First-principles data

Formula  Symmetry  Case  Functional  Calculated band gap Eg [eV]  experimental value
Nb4Ti3Mo2  P-3m1  -  TM  0.0  -
Ga4AlAs5  R3m, no. 160  using the Ga4AlP5 cell parameters  DD-r2SCANH  2.0  Al0.2Ga0.8As (alloy, F-43m): band gap = 1.76 eV (film, low temperature, -400 mV bias, photocurrent onset)
Ta2NbW5  P-4m2  -  hybrid DFT (HSE06)  0.0  -
TlCdRhCl6  P312  +1% biaxial strain in the (10-10) plane  hybrid DFT (HSE06)  3.3  -
MgPb3S2Se2  R3m  -  r2SCAN+SOC  0.3  -
AuInS2  R-3m, no. 166  -  DD-r2SCANH  2.0  -
scheelite-type strontium molybdate(VI)  I41/a, no. 88  -  DD-RSH-CAM  7.1  -
ZrIrLiAl  F-43m, no. 216  -  HSE12s  0.0  -
Y2Sc3In2N7  R3m  -1.5% biaxial strain in the (0001) plane  DD-PBE0  1.3  -
MgCu2SiS3Se  Cm, no. 8  -  PBEsol+U  2.0  -
BeSiAs2  Pna21, no. 33  -  GLLB-SC  1.6  -
TaCoRh  C2/m, no. 12  (001) biaxial strain, ε = -1%  hybrid DFT (HSE06)  0.0  -